DFT results

the aqueous cleavage of the Zr-O bond of ZrF3-OZr(OH)3 (a cluster model of ZrO2) by water, 3 further explicit waters, in pure water, hydrolysis; ωB97M-V/SMD//B3LYP-D4 (remark: this method missed its lab check; the metal has fewer neighbors than in many solids, so may react far more easily than its film; the metal may hold too few waters; ωB97M-V's barriers on metals are below measured ones; forms with a further bridge, which can be much lower, were left out); gas-phase electronic contribution to the activation free energy at 25 °C 59.9 kJ/mol; implicit solvation contribution to the free energy barrier at 25 °C -20.1 kJ/mol; ΔZPE term of the free-energy barrier ΔG‡ at 25 °C 0.8 kJ/mol; thermal enthalpy contribution to ΔG‡ at 25 °C -2.4 kJ/mol; entropic component of the activation free energy (−TΔS, 25 °C) 6.4 kJ/mol
HF2⁻ attack on Si(GeH3)(OH)2–H (molecular model of SiGe) in water with rupture of the Si–H bond, 3 further explicit waters, etchant at 1 mol/L, associative path; ωB97M-V/SMD//B3LYP-D4 (remark: this method missed its lab check); gas-phase electronic contribution to the activation free energy at 25 °C -82.8 kJ/mol; implicit solvation contribution to the free energy barrier at 25 °C 78.3 kJ/mol; ΔZPE term of the free-energy barrier ΔG‡ at 25 °C 4.2 kJ/mol; thermal enthalpy contribution to ΔG‡ at 25 °C -1.2 kJ/mol; entropic component of the activation free energy (−TΔS, 25 °C) 55.8 kJ/mol
scission of the Si–N bond in a corner SiF-NH moiety of the Si4(NH)6 cage, a molecular model of silicon nitride with H substituents at the remaining corners, by aqueous HF2⁻, 3 further explicit waters, etchant at 1 mol/L, associative path; ωB97M-V/SMD//B3LYP-D4 (remark: this method missed its lab check; ωB97M-V's Si-N barriers are far below those from measured etch rates); gas-phase electronic contribution to the activation free energy at 25 °C -41.2 kJ/mol; implicit solvation contribution to the free energy barrier at 25 °C 21.8 kJ/mol; ΔZPE term of the free-energy barrier ΔG‡ at 25 °C 5.4 kJ/mol; thermal enthalpy contribution to ΔG‡ at 25 °C 3.8 kJ/mol; entropic component of the activation free energy (−TΔS, 25 °C) 46.2 kJ/mol
Si–C bond-breaking reaction in NH3-assisted aqueous hydrolysis of a low-k organosilicate, modeled by the Si(OSiH3)3-CH3 cluster, 3 further explicit waters, etchant at 1 mol/L, associative path; ωB97M-V/SMD//B3LYP-D4 (remark: this method missed its lab check); gas-phase electronic contribution to the activation free energy at 25 °C 123.0 kJ/mol; implicit solvation contribution to the free energy barrier at 25 °C -21.7 kJ/mol; ΔZPE term of the free-energy barrier ΔG‡ at 25 °C 6.4 kJ/mol; thermal enthalpy contribution to ΔG‡ at 25 °C -4.7 kJ/mol; entropic component of the activation free energy (−TΔS, 25 °C) 66.9 kJ/mol
In–P bond cleavage in InCl2(H2O)-PH2 (a cluster model of InP) by H3PO4 in aqueous solution, 3 further explicit waters, etchant at 1 mol/L, a path on which the metal first binds the new group; ωB97M-V/SMD//B3LYP-D4 (remark: this method missed its lab check; the metal has fewer neighbors than in many solids, so may react far more easily than its film; the metal may hold too few waters; ωB97M-V's barriers on metals are below measured ones); gas-phase electronic contribution to the activation free energy at 25 °C 109.3 kJ/mol; implicit solvation contribution to the free energy barrier at 25 °C -42.8 kJ/mol; ΔZPE term of the free-energy barrier ΔG‡ at 25 °C -8.1 kJ/mol; thermal enthalpy contribution to ΔG‡ at 25 °C -2.2 kJ/mol; entropic component of the activation free energy (−TΔS, 25 °C) 3.7 kJ/mol
the aqueous oxidation of the Ge-H bond of Ge(GeH3)3-H (a cluster model of germanium) by peracetic acid, 3 further explicit waters, etchant at 1 mol/L, one-step oxidation; ωB97M-V/SMD//B3LYP-D4 (remark: this method missed its lab check; B3LYP-D4 and ωB97M-V disagree, so the saddle may be misplaced; probably too high, as this functional overestimates saddles with a long O-O bond; ωB97M-V's barriers for Ge and SiGe are far above those from measured etch rates); gas-phase electronic contribution to the activation free energy at 25 °C 92.2 kJ/mol; implicit solvation contribution to the free energy barrier at 25 °C -21.5 kJ/mol; ΔZPE term of the free-energy barrier ΔG‡ at 25 °C -3.4 kJ/mol; thermal enthalpy contribution to ΔG‡ at 25 °C 2.9 kJ/mol; entropic component of the activation free energy (−TΔS, 25 °C) 47.6 kJ/mol
the aqueous cleavage of the Si-N bond of Si(NHSiH3)(NH2)2-NHSiH3 (a cluster model of silicon nitride) by acid hydrolysis with H3O⁺, 3 further explicit waters, etchant at 1 mol/L, associative path; ωB97M-V/SMD//B3LYP-D4 (remark: this method missed its lab check; probably overstates the barrier, as another protonated group would leave first; ωB97M-V's Si-N barriers are far below those from measured etch rates); gas-phase electronic contribution to the activation free energy at 25 °C 51.1 kJ/mol; implicit solvation contribution to the free energy barrier at 25 °C 10.4 kJ/mol; ΔZPE term of the free-energy barrier ΔG‡ at 25 °C -2.7 kJ/mol; thermal enthalpy contribution to ΔG‡ at 25 °C -5.6 kJ/mol; entropic component of the activation free energy (−TΔS, 25 °C) 13.5 kJ/mol
Si–O bond cleavage in Si(OSiH3)(OH)2-OH (a cluster model of SiO2) by F⁻ in aqueous solution, 3 further explicit waters, etchant at 1 mol/L, associative path; ωB97M-V/SMD//B3LYP-D4 (remark: this method missed its lab check); gas-phase electronic contribution to the activation free energy at 25 °C -67.6 kJ/mol; implicit solvation contribution to the free energy barrier at 25 °C 67.1 kJ/mol; ΔZPE term of the free-energy barrier ΔG‡ at 25 °C 12.7 kJ/mol; thermal enthalpy contribution to ΔG‡ at 25 °C -9.0 kJ/mol; entropic component of the activation free energy (−TΔS, 25 °C) 75.2 kJ/mol
the aqueous cleavage of the Si-N bond of Si(NH2)2F-NHSiH3 (a cluster model of silicon nitride) by water, no further explicit waters, etchant at 1 mol/L, associative path; ωB97M-V/SMD//B3LYP-D4 (remark: this method missed its lab check; probably overstates the barrier, as another protonated group would leave first; ωB97M-V's Si-N barriers are far below those from measured etch rates); gas-phase electronic contribution to the activation free energy at 25 °C 141.7 kJ/mol; implicit solvation contribution to the free energy barrier at 25 °C -15.4 kJ/mol; ΔZPE term of the free-energy barrier ΔG‡ at 25 °C -10.1 kJ/mol; thermal enthalpy contribution to ΔG‡ at 25 °C -1.5 kJ/mol; entropic component of the activation free energy (−TΔS, 25 °C) 1.9 kJ/mol
aqueous Si-N bond scission in Si(NHSiH3)3-NH2 (a cluster representing silicon nitride) by HF in the presence of H3O⁺, 3 further explicit waters, etchant at 1 mol/L, its parts already together, associative path; ωB97M-V/SMD//B3LYP-D4 (remark: this method missed its lab check; ωB97M-V's Si-N barriers are far below those from measured etch rates); gas-phase electronic contribution to the activation free energy at 25 °C 32.6 kJ/mol; implicit solvation contribution to the free energy barrier at 25 °C 28.1 kJ/mol; ΔZPE term of the free-energy barrier ΔG‡ at 25 °C -13.4 kJ/mol; thermal enthalpy contribution to ΔG‡ at 25 °C 3.7 kJ/mol; entropic component of the activation free energy (−TΔS, 25 °C) -10.4 kJ/mol
peracetic acid oxidation of the Si–H bond of the Si model cluster SiH2(SiH3)–H in aqueous solution, 3 further explicit waters, etchant at 1 mol/L, multistep oxidation; ωB97M-V/SMD//B3LYP-D4 (remark: this method missed its lab check); gas-phase electronic contribution to the activation free energy at 25 °C 156.1 kJ/mol; implicit solvation contribution to the free energy barrier at 25 °C -52.2 kJ/mol; ΔZPE term of the free-energy barrier ΔG‡ at 25 °C -3.2 kJ/mol; thermal enthalpy contribution to ΔG‡ at 25 °C 1.7 kJ/mol; entropic component of the activation free energy (−TΔS, 25 °C) 40.8 kJ/mol
the aqueous cleavage of the Si-O bond of Si(CH2SiH3)(OH)2-OSiH3 (a cluster model of a low-k film or a silane's monolayer) by HF, 3 further explicit waters, etchant at 1 mol/L, associative path; ωB97M-V/SMD//B3LYP-D4 (remark: this method missed its lab check); gas-phase electronic contribution to the activation free energy at 25 °C 30.3 kJ/mol; implicit solvation contribution to the free energy barrier at 25 °C -31.7 kJ/mol; ΔZPE term of the free-energy barrier ΔG‡ at 25 °C 6.4 kJ/mol; thermal enthalpy contribution to ΔG‡ at 25 °C -3.6 kJ/mol; entropic component of the activation free energy (−TΔS, 25 °C) 60.0 kJ/mol
the aqueous cleavage of the Si-Si bond of SiH3-SiH3 (a cluster model of silicon) by H3PO4, 3 further explicit waters, etchant at 1 mol/L, direct path with no adduct; ωB97M-V/SMD//B3LYP-D4 (remark: this method missed its lab check); gas-phase electronic contribution to the activation free energy at 25 °C 56.0 kJ/mol; implicit solvation contribution to the free energy barrier at 25 °C 27.5 kJ/mol; ΔZPE term of the free-energy barrier ΔG‡ at 25 °C -1.3 kJ/mol; thermal enthalpy contribution to ΔG‡ at 25 °C -2.1 kJ/mol; entropic component of the activation free energy (−TΔS, 25 °C) 52.3 kJ/mol
the aqueous oxidation of the Si-Si bond of SiF3-SiH3 (a cluster model of silicon) by HO2⁻, 3 further explicit waters, etchant at 1 mol/L, multistep oxidation; ωB97M-V/SMD//B3LYP-D4 (remark: this method missed its lab check); gas-phase electronic contribution to the activation free energy at 25 °C 147.4 kJ/mol; implicit solvation contribution to the free energy barrier at 25 °C -73.8 kJ/mol; ΔZPE term of the free-energy barrier ΔG‡ at 25 °C -14.9 kJ/mol; thermal enthalpy contribution to ΔG‡ at 25 °C -5.2 kJ/mol; entropic component of the activation free energy (−TΔS, 25 °C) 12.6 kJ/mol
bond-cleaving attack of HF, accompanied by HCl, on the Si–N bond of the Si3N4 cluster model Si(OH)3-N(SiH3)2 in water, 3 further explicit waters, etchant at 1 mol/L, its parts already together, associative path; ωB97M-V/SMD//B3LYP-D4 (remark: this method missed its lab check; ωB97M-V's Si-N barriers are far below those from measured etch rates); gas-phase electronic contribution to the activation free energy at 25 °C -60.3 kJ/mol; implicit solvation contribution to the free energy barrier at 25 °C 37.2 kJ/mol; ΔZPE term of the free-energy barrier ΔG‡ at 25 °C 15.2 kJ/mol; thermal enthalpy contribution to ΔG‡ at 25 °C -2.0 kJ/mol; entropic component of the activation free energy (−TΔS, 25 °C) 59.8 kJ/mol
aqueous-phase reaction of F⁻ with SiHF2-SiH3 (Si cluster model) that breaks the Si-Si bond, 3 further explicit waters, etchant at 1 mol/L, associative path; ωB97M-V/SMD//B3LYP-D4 (remark: this method missed its lab check); gas-phase electronic contribution to the activation free energy at 25 °C 93.8 kJ/mol; implicit solvation contribution to the free energy barrier at 25 °C -28.7 kJ/mol; ΔZPE term of the free-energy barrier ΔG‡ at 25 °C -3.2 kJ/mol; thermal enthalpy contribution to ΔG‡ at 25 °C -4.0 kJ/mol; entropic component of the activation free energy (−TΔS, 25 °C) 7.8 kJ/mol
aqueous oxidation of the Si-H bond of SiH-H on an edge of a ten-atom cage cut from silicon and capped with H, as on a (100) face (a cluster model of silicon) by HO2⁻, 3 further explicit waters, etchant at 1 mol/L, multistep oxidation; ωB97M-V/SMD//B3LYP-D4 (remark: this method missed its lab check; probably too high, as this functional overestimates saddles with a long O-O bond); gas-phase electronic contribution to the activation free energy at 25 °C -64.3 kJ/mol; implicit solvation contribution to the free energy barrier at 25 °C 88.4 kJ/mol; ΔZPE term of the free-energy barrier ΔG‡ at 25 °C 1.0 kJ/mol; thermal enthalpy contribution to ΔG‡ at 25 °C 2.0 kJ/mol; entropic component of the activation free energy (−TΔS, 25 °C) 50.0 kJ/mol
aqueous cleavage of the Si-F bond of Si(SiH3)3-F (a cluster model of silicon after a halogen's etch) by water (helped by F⁻), 3 further explicit waters, etchant at 1 mol/L, associative path; ωB97M-V/SMD//B3LYP-D4 (remark: this method missed its lab check); gas-phase electronic contribution to the activation free energy at 25 °C 22.6 kJ/mol; implicit solvation contribution to the free energy barrier at 25 °C 28.6 kJ/mol; ΔZPE term of the free-energy barrier ΔG‡ at 25 °C -2.7 kJ/mol; thermal enthalpy contribution to ΔG‡ at 25 °C -6.0 kJ/mol; entropic component of the activation free energy (−TΔS, 25 °C) 12.9 kJ/mol
wet-etch step in which HF in water breaks the Ge-H bond of GeF3-H, 3 further explicit waters, etchant at 1 mol/L, associative path; ωB97M-V/SMD//B3LYP-D4 (remark: this method missed its lab check; ωB97M-V's barriers for Ge and SiGe are far above those from measured etch rates); gas-phase electronic contribution to the activation free energy at 25 °C 113.7 kJ/mol; implicit solvation contribution to the free energy barrier at 25 °C -84.7 kJ/mol; ΔZPE term of the free-energy barrier ΔG‡ at 25 °C 3.2 kJ/mol; thermal enthalpy contribution to ΔG‡ at 25 °C -0.8 kJ/mol; entropic component of the activation free energy (−TΔS, 25 °C) 52.7 kJ/mol
reaction of GeH3-OH with H3PO4 in water that breaks the Ge-O bond, 3 further explicit waters, etchant at 1 mol/L, associative path; ωB97M-V/SMD//B3LYP-D4 (remark: this method missed its lab check); gas-phase electronic contribution to the activation free energy at 25 °C -21.3 kJ/mol; implicit solvation contribution to the free energy barrier at 25 °C 23.6 kJ/mol; ΔZPE term of the free-energy barrier ΔG‡ at 25 °C 1.9 kJ/mol; thermal enthalpy contribution to ΔG‡ at 25 °C -2.3 kJ/mol; entropic component of the activation free energy (−TΔS, 25 °C) 52.3 kJ/mol
the aqueous cleavage of the Si-Si bond of Si(SiH3)F2-SiH3 (a cluster model of silicon) by HO2⁻ (keeping its O-O bond), 3 further explicit waters, etchant at 1 mol/L, associative path; ωB97M-V/SMD//B3LYP-D4 (remark: this method missed its lab check; rough, as its top isn't a saddle); gas-phase electronic contribution to the activation free energy at 25 °C 126.9 kJ/mol; implicit solvation contribution to the free energy barrier at 25 °C -39.7 kJ/mol; ΔZPE term of the free-energy barrier ΔG‡ at 25 °C -11.9 kJ/mol; thermal enthalpy contribution to ΔG‡ at 25 °C 4.1 kJ/mol; entropic component of the activation free energy (−TΔS, 25 °C) -10.0 kJ/mol
the aqueous cleavage of the Si-Si bond of Si(OH)F2-SiH3 (a cluster model of silicon) by OH⁻, 3 further explicit waters, etchant at 1 mol/L, associative path; ωB97M-V/SMD//B3LYP-D4 (remark: this method missed its lab check); gas-phase electronic contribution to the activation free energy at 25 °C 39.9 kJ/mol; implicit solvation contribution to the free energy barrier at 25 °C 6.9 kJ/mol; ΔZPE term of the free-energy barrier ΔG‡ at 25 °C -3.3 kJ/mol; thermal enthalpy contribution to ΔG‡ at 25 °C -5.8 kJ/mol; entropic component of the activation free energy (−TΔS, 25 °C) 12.8 kJ/mol
aqueous GeF3-SnH3 + OH⁻ reaction (Ge–Sn cleavage, GeSn cluster model), 3 further explicit waters, etchant at 1 mol/L, associative path; ωB97M-V/SMD//B3LYP-D4 (remark: this method missed its lab check); gas-phase electronic contribution to the activation free energy at 25 °C 100.8 kJ/mol; implicit solvation contribution to the free energy barrier at 25 °C 3.3 kJ/mol; ΔZPE term of the free-energy barrier ΔG‡ at 25 °C -5.1 kJ/mol; thermal enthalpy contribution to ΔG‡ at 25 °C -4.8 kJ/mol; entropic component of the activation free energy (−TΔS, 25 °C) 9.7 kJ/mol
oxidative attack of H2O2 on the Si–Si bond of SiH(SiH3)(OH)–SiH3 (a cluster representing silicon) in water, 3 further explicit waters, etchant at 1 mol/L, one-step oxidation; ωB97M-V/SMD//B3LYP-D4 (remark: this method missed its lab check; a lower path may exist); gas-phase electronic contribution to the activation free energy at 25 °C 38.0 kJ/mol; implicit solvation contribution to the free energy barrier at 25 °C 15.4 kJ/mol; ΔZPE term of the free-energy barrier ΔG‡ at 25 °C 1.0 kJ/mol; thermal enthalpy contribution to ΔG‡ at 25 °C -1.5 kJ/mol; entropic component of the activation free energy (−TΔS, 25 °C) 54.3 kJ/mol
HF-facilitated splitting of the Si–N linkage of Si(NHSiH3)2(OH)-NHSiH3 (a molecular model of silicon nitride) by water in aqueous media, 3 further explicit waters, etchant at 1 mol/L, associative path; ωB97M-V/SMD//B3LYP-D4 (remark: this method missed its lab check; ωB97M-V's Si-N barriers are far below those from measured etch rates); gas-phase electronic contribution to the activation free energy at 25 °C 31.0 kJ/mol; implicit solvation contribution to the free energy barrier at 25 °C -46.0 kJ/mol; ΔZPE term of the free-energy barrier ΔG‡ at 25 °C 17.3 kJ/mol; thermal enthalpy contribution to ΔG‡ at 25 °C -2.2 kJ/mol; entropic component of the activation free energy (−TΔS, 25 °C) 61.3 kJ/mol
silicon–oxygen bond rupture in a cluster model of P2O5–SiO2 glass, Si(OH)3-OPO(OH)2, on reaction with H3PO4 in aqueous media, 3 further explicit waters, etchant at 1 mol/L, associative path; ωB97M-V/SMD//B3LYP-D4 (remark: this method missed its lab check); gas-phase electronic contribution to the activation free energy at 25 °C -14.4 kJ/mol; implicit solvation contribution to the free energy barrier at 25 °C 43.8 kJ/mol; ΔZPE term of the free-energy barrier ΔG‡ at 25 °C -3.1 kJ/mol; thermal enthalpy contribution to ΔG‡ at 25 °C -0.4 kJ/mol; entropic component of the activation free energy (−TΔS, 25 °C) 1.4 kJ/mol
attack of H3PO4(aq) that breaks the Si–N bond of Si(NH2)F2-N(SiH3)2 (a cluster representing silicon nitride), 3 further explicit waters, etchant at 1 mol/L, associative path; ωB97M-V/SMD//B3LYP-D4 (remark: this method missed its lab check; ωB97M-V's Si-N barriers are far below those from measured etch rates); gas-phase electronic contribution to the activation free energy at 25 °C -128.3 kJ/mol; implicit solvation contribution to the free energy barrier at 25 °C 92.8 kJ/mol; ΔZPE term of the free-energy barrier ΔG‡ at 25 °C 10.2 kJ/mol; thermal enthalpy contribution to ΔG‡ at 25 °C -5.0 kJ/mol; entropic component of the activation free energy (−TΔS, 25 °C) 68.1 kJ/mol
Si–O bond cleavage in SiF3-OSi(OH)3 (a cluster model of SiO2) by F⁻ in aqueous solution, 3 further explicit waters, etchant at 1 mol/L, associative path; ωB97M-V/SMD//B3LYP-D4 (remark: this method missed its lab check); gas-phase electronic contribution to the activation free energy at 25 °C 103.6 kJ/mol; implicit solvation contribution to the free energy barrier at 25 °C -60.1 kJ/mol; ΔZPE term of the free-energy barrier ΔG‡ at 25 °C -9.0 kJ/mol; thermal enthalpy contribution to ΔG‡ at 25 °C -6.2 kJ/mol; entropic component of the activation free energy (−TΔS, 25 °C) 13.9 kJ/mol
the aqueous cleavage of the Si-N bond of Si(NH2)3-NH2 (a cluster model of silicon nitride) by NH2O⁻, 3 further explicit waters, etchant at 1 mol/L, associative path; ωB97M-V/SMD//B3LYP-D4 (remark: this method missed its lab check; ωB97M-V's Si-N barriers are far below those from measured etch rates); gas-phase electronic contribution to the activation free energy at 25 °C -41.0 kJ/mol; implicit solvation contribution to the free energy barrier at 25 °C 30.8 kJ/mol; ΔZPE term of the free-energy barrier ΔG‡ at 25 °C 10.5 kJ/mol; thermal enthalpy contribution to ΔG‡ at 25 °C -1.1 kJ/mol; entropic component of the activation free energy (−TΔS, 25 °C) 52.7 kJ/mol
Si–Ge bond cleavage in SiH(SiH3)2-GeH3 (a cluster model of SiGe) by F⁻ in aqueous solution, 3 further explicit waters, etchant at 1 mol/L, associative path; ωB97M-V/SMD//B3LYP-D4 (remark: this method missed its lab check; ωB97M-V's barriers for Ge and SiGe are far above those from measured etch rates); gas-phase electronic contribution to the activation free energy at 25 °C -20.3 kJ/mol; implicit solvation contribution to the free energy barrier at 25 °C 69.4 kJ/mol; ΔZPE term of the free-energy barrier ΔG‡ at 25 °C -7.9 kJ/mol; thermal enthalpy contribution to ΔG‡ at 25 °C 1.0 kJ/mol; entropic component of the activation free energy (−TΔS, 25 °C) 50.8 kJ/mol
aqueous oxidation of the Si-Si bond of Si(OH)3-SiH3 (a cluster model of silicon) by H2O2 with H3O⁺, 3 further explicit waters, etchant at 1 mol/L, its parts already together, multistep oxidation; ωB97M-V/SMD//B3LYP-D4 (remark: this method missed its lab check); gas-phase electronic contribution to the activation free energy at 25 °C -22.8 kJ/mol; implicit solvation contribution to the free energy barrier at 25 °C 60.4 kJ/mol; ΔZPE term of the free-energy barrier ΔG‡ at 25 °C 0.9 kJ/mol; thermal enthalpy contribution to ΔG‡ at 25 °C -2.9 kJ/mol; entropic component of the activation free energy (−TΔS, 25 °C) 57.5 kJ/mol
the aqueous cleavage of the Si-O bond of Si(C(CH3)3)(OH)2-OSiH3 (a cluster model of a low-k film or a silane's monolayer) by OH⁻, 3 further explicit waters, etchant at 1 mol/L, associative path; ωB97M-V/SMD//B3LYP-D4 (remark: this method missed its lab check); gas-phase electronic contribution to the activation free energy at 25 °C 65.6 kJ/mol; implicit solvation contribution to the free energy barrier at 25 °C 1.6 kJ/mol; ΔZPE term of the free-energy barrier ΔG‡ at 25 °C 1.2 kJ/mol; thermal enthalpy contribution to ΔG‡ at 25 °C -4.3 kJ/mol; entropic component of the activation free energy (−TΔS, 25 °C) 10.1 kJ/mol